Simulation summary

Calculations on Ru at the Σ5 (310)[001] symmetric tilt grain boundary in fcc Cu (substituting for Cu, 4.95 solute atoms per nm²) with DFT-r2SCAN yield a shortest Ru-Cu distance of 2.61 Å, a Bader charge of the Ru solute of -0.04 e and an expansion normal to the boundary, relative to the clean one of 0.04 Å.